Crystal & Symmetry & Functional & Result \\
\hline
PtNi3Y2As4 & P-4m2, #115 & r2SCAN & resistivity times mean free path along worst axis 27.6 ×10⁻¹⁶ Ω m² \\
AuPd2Mg3Sc3 & P-62m, #189 & r2SCAN & energy of formation -0.61 eV per atom \\
N2S3O5 & P21/c & r2SCAN+rVV10 & computed least direct gap 3.03 eV \\
Li4VB2O6 & Pnnm, #58 & HSE06 & computed least direct gap 4.10 eV \\